{"compound": "CsGe3As3", "space_group": "Pnma", "method": "r²SCAN", "r2SCAN electronic dielectric constant": 9.90}